Simulation summary

When CdGe$_{2}$I$_{6}$ [P$\bar{3}$m1] (+3% equibiaxial strain in (0001), other strain components zero) is calculated with rev-vdW-DF2, the ΔE vs. the undeformed cell is 9.569 meV atom⁻¹ and the ⟨σ$_{∥}$⟩ (tension positive) is 1.356 GPa. We ran PBEsol on K$_{2}$BiCPO$_{7}$ [P2$_{1}$/m] (+4.5% strain applied along the [100] axis) and found that its ΔE vs. the undeformed cell is 3.008 meV atom⁻¹ and its uniaxial tensile stress (negative in compression) is 1.497 GPa. We ran PBEsol on AuPb$_{4}$ [Ccce] (under +1.5% shear between [100] and [001]) (remark: doubtful) and found that its ΔE vs. the undeformed cell is 0.252 meV atom⁻¹. We ran SevenNet-l3i5 (machine-learned potential) on AlCu [P-6m2] (+2.4% biaxial strain in the (0001) plane) and found that its ΔE vs. the undeformed cell is 6.638 meV atom⁻¹ and its ⟨σ$_{∥}$⟩ (tension positive) is 3.092 GPa. When BaSrRu2O6 [Imm2] (-1% biaxial strain in the (001) plane) is calculated with SevenNet-l3i5 (machine-learned potential), the ΔE vs. the undeformed cell is 2.007 meV atom⁻¹ and the ⟨σ$_{∥}$⟩ (tension positive) is -2.456 GPa. When hexagonal-diamond germanium (+1.6% strain applied along the [11$\bar{2}$0] axis) is calculated with AM05, the ΔE vs. the undeformed cell is 2.055 meV atom⁻¹ and the uniaxial tensile stress (negative in compression) is 1.746 GPa. We ran r²SCAN on ZrTaW$_{2}$Si$_{8}$ [C222] (-3% strain applied along the [100] axis) (remark: doubtful: it includes the strain energy of another functional's geometry) and found that its ΔE vs. the undeformed cell is 13.13 meV atom⁻¹. When SrCaO2 [P-6m2] (-1% uniaxial strain along [1-100]) is calculated with PET-OMAD-S+D3(BJ) (machine-learned potential), the ΔE vs. the undeformed cell is 0.698 meV atom⁻¹ and the uniaxial tensile stress (negative in compression) is -1.468 GPa.